Simulation summary

* amorphous indium gallium zinc oxide with an atomic ratio of In:Ga:Zn = 4:2:3, O atom (bonded to 1 In, 1 Ga and 2 Zn; 3.68 Å from the defect) at an O vacancy holding one H (charge +1; as H on metal; the missing O was bonded to 3 In and 1 Zn; nearest metals In at 2.1 Å, In at 2.3 Å, Zn at 2.3 Å, In at 2.4 Å and Zn at 3.2 Å): HSE06 on r2SCAN geometries (remark: such values missed their lab check; a learned potential made the glass) nuclear quadrupole coupling constant C_Q of ¹⁷O -2.24 MHz
* As in place of one Ti atom 0.2 Å below the TiN(100) surface, relaxed As position: off-site: BEEF-vdW on rescaled rev-vdW-DF2 geometries (remark: the same calculation in rev-vdW-DF2 missed its lab check on pure metals; run without spin, though it may be magnetic) energy change on replacing one titanium atom with arsenic drawn from gaseous AsH₃ less 3/2 H₂, the removed atom going to solid titanium 3.27 eV, solute segregation energy (zero at the corresponding site 4.2 Å deep, negative where this site is more stable) -2.65 eV
* a-InGaZnO₄ (low density, 5.24 g/cc), Ga atom (bonded to 5 O; 3.73 Å from the defect) at an O vacancy holding two H (charge 0; as two H on metals; the missing O was bonded to 2 In and 2 Zn; nearest metals In at 1.9 Å, In at 2.2 Å, Zn at 2.3 Å, Zn at 2.3 Å and Ga at 3.4 Å): HSE06 on r2SCAN geometries (remark: such values missed their lab check; a learned potential made the glass) quadrupole interaction constant C_Q of the ⁷¹Ga nucleus -15.6 MHz
* Al-doped wurtzite Ga₀.₇₅Sc₀.₂₅N with Al on 50% of cation sites, zero stress, one Al₂₄Sc₁₂Ga₁₂N₄₈ special quasirandom structure (SQS): r2SCAN+rVV10 density (ρ) 4.063 g/cc, ω_eff,⊥ of the polar phonons (⊥ c) 597 1/cm, effective polar-mode frequency along the c-axis 503 1/cm
* sublimation 1/2 Cu2(C7H12N3)2(s) → CuC7H12N3(g) (C7H12N3 has SMILES C1CN=C2[N-]CCCN2C1), molecular solid, P21/c, 2 f.u. per primitive cell: rev-vdW-DF2 (remark: this method missed its lab check on differences between like compounds) change in zero-point vibrational energy (ZPVE) upon sublimation -6.3 kJ mol⁻¹
* the reaction Rh(acac)3* → Rh(CH3C(O)CHC(CH2)O)(acac)2* + H* on Rh(111) precovered with 23.5 B per nm², 1.57 nm² cell, acac: acetylacetonate: rev-vdW-DF2 (remark: this method missed its lab check on clean surfaces' barriers; the layer has a lower arrangement that the search missed; the surface itself rearranges; the search may have missed a lower arrangement of the layer; the clean surface's cell may differ in width) transition-state destabilisation relative to the clean surface, both energies referenced to the gas (positive = less stable) 1.39 eV
* P42/nmc-phase ZrO₂ whose cation sites are 18.8% La and whose O sites are 4.69% vacant, the vacancies compensating the dopant, zero stress, one Zr₂₆La₆O₆₁ special quasirandom structure (SQS): r2SCAN+rVV10 (remark: the tetragonal cell is distorted, and is tetragonal only on average; nearer to cubic than to tetragonal) effective coordination number around La 7.4, mean bond length around La 2.447 angstrom, effective coordination number around Zr 6.5, mean bond length around Zr 2.150 angstrom, effective coordination number around O 3.3, mean bond length around O 2.177 angstrom
* dried amorphous SiO2, with strained, exposed Si and 1.4 free OH per nm², Si atom (bonded to H and 3 C) of intact adsorbed SiHMe3, coverage 0.69 per nm²: r2SCAN on r2SCAN+rVV10 geometries (remark: one small patch, and a learned potential made the glass; the surface is metastable, as it has a lower form; at best metastable, as a reacted form is lower) ground-state partial charge on Si from Bader analysis 2.75 e, Bader charge on core-ionised Si, counting the hole's positive charge 1.75 e, ΔN_Bader of the adsorbate (core-hole state minus ground state, overestimates charge transfer) 0.13
* GeH₄(ads) on surface-fluorinated monoclinic-phase HfO₂(1̄11) with 18.3 F per 100 Å², intact molecule, surface coverage 0.76 nm^-2: RPBE-D3//r2SCAN+rVV10 (remark: not checked against measurements; the surface is metastable, as it has a lower form) adsorption energy (negative if bound) -0.17 eV
* one Cu atom on free-standing pristine monolayer 1H-MoTe2, at the transition state for passing through: r2SCAN+rVV10 out-of-plane distance from the centre plane of the sheet 2.51 angstrom, QB(Cu) 0.23 e, Hirshfeld magnetic moment of Cu 0.02 Bohr magnetons, total spin magnetic moment 1 Bohr magnetons, distance of closest approach between Cu and Te atoms 2.38 angstrom, energy penalty for distorting the sheet 0.72 eV
* gas-phase dissociative electron attachment e⁻ + ZnMe(hmds) → Zn(hmds) + CH3⁻, hmds: bis(trimethylsilyl)amido: B2GP-PLYP-D3(BJ)//ωB97X-D3(BJ) (remark: not checked against measurements) thermochemical onset at 0 K 3.25 eV
* cubic CoAl (cobalt aluminide) in Pm3̄m, No. 221, freestanding 4.99-nm-thick (110)-oriented thin film, [001] transport, 25 ML slab, 300 K: r2SCAN on rescaled PBEsol geometries (remark: not checked against measurements) ballistic conductance normalised to width 28.2 G₀/nm, specific ballistic conductance Gb/A 0.438 ×10¹⁵ S/m², ballistic conductance per area normalized to the bulk value 1.05, conductivity ratio σ/σ_bulk assuming equal, constant relaxation times 0.856